DFT results

monoclinic PaIr₃B₂ (P2/m, no. 10), NSP calculation by r²SCAN -> mass per unit volume 15.76 g/cm3, cohesive energy per atom 7.17 eV/atom, electronic density of states at the Fermi level N(EF) 0.223 per eV per atom
MnCoB3 (Cmcm) by r²SCAN -> mass per unit volume 6.31 g/cm3, E_compound − E_competing phases 28 meV per atom, cohesive energy per atom 5.60 eV/atom, electronic density of states at the Fermi level N(EF) 0.30 per eV per atom
TlGeSe3 (P1) by r²SCAN -> mass per unit volume 5.73 g/cm3, E_compound − E_competing phases 27 meV per atom, cohesive energy per atom 3.06 eV/atom
CsCl-type RhIn (Pm3̄m, no. 221) by r²SCAN -> mass per unit volume 10.97 g/cm3, E_compound − E_competing phases -45 meV per atom, electronic density of states at the Fermi level N(EF) 0.65 per eV per atom
tetragonal FeTiN (P4/nmm, no. 129) by r²SCAN -> mass per unit volume 6.19 g/cm3, E_compound − E_competing phases 84 meV per atom, cohesive energy per atom 5.92 eV/atom, electronic density of states at the Fermi level N(EF) 0.34 per eV per atom
CoMoSe4 (P3m1) by r²SCAN+rVV10 -> mass per unit volume 6.69 g/cm3, cohesive energy per atom 4.14 eV/atom, electronic density of states at the Fermi level N(EF) 0.367 per eV per atom
rhombohedral LaMoN₃ (R3c, no. 161) by GGA-PBEsol -> mass per unit volume 7.24 g/cm3, E_compound − E_competing phases -13 meV per atom
orthorhombic Ca₂RuIn (Pmma, no. 51) by r²SCAN -> mass per unit volume 4.44 g/cm3, E_compound − E_competing phases 194 meV per atom, cohesive energy per atom 3.37 eV/atom, electronic density of states at the Fermi level N(EF) 0.74 per eV per atom
monoclinic MgScSbO₅ (C2/c, no. 15) by r²SCAN+rVV10 -> mass per unit volume 4.94 g/cm3, E_compound − E_competing phases 114 meV per atom, cohesive energy per atom 5.52 eV/atom
CuCoB2O5 (P-1) by r²SCAN+U -> mass per unit volume 4.18 g/cm3, E_compound − E_competing phases 73 meV per atom
monoclinic ZrAg₄As₃ (Cm, no. 8) by r²SCAN+rVV10 -> mass per unit volume 8.27 g/cm3, E_compound − E_competing phases 45 meV per atom, cohesive energy per atom 3.81 eV/atom, electronic density of states at the Fermi level N(EF) 0.20 per eV per atom
monoclinic Ni₂In₂O₅ (C2/c, no. 15) by r²SCAN+U -> mass per unit volume 6.95 g/cm3, E_compound − E_competing phases 74 meV per atom
orthorhombic AlTiTaN₄ (Cmc2₁, no. 36) by r²SCAN -> mass per unit volume 7.69 g/cm3, E_compound − E_competing phases 136 meV per atom, cohesive energy per atom 6.44 eV/atom, electronic density of states at the Fermi level N(EF) 0.01 per eV per atom
GeSi2O2 (P21) by r²SCAN -> mass per unit volume 3.22 g/cm3, E_compound − E_competing phases 78 meV per atom, cohesive energy per atom 5.51 eV/atom
tetragonal Li₂Nb₂Fe₃CoP₄ (P4̄2m, no. 111) by r²SCAN -> mass per unit volume 5.83 g/cm3, E_compound − E_competing phases 55 meV per atom, cohesive energy per atom 4.68 eV/atom, electronic density of states at the Fermi level N(EF) 0.46 per eV per atom
trigonal BaCuGaP₂ (P3m1, no. 156) by r²SCAN -> mass per unit volume 5.10 g/cm3, E_compound − E_competing phases 96 meV per atom, cohesive energy per atom 3.76 eV/atom, electronic density of states at the Fermi level N(EF) 0.18 per eV per atom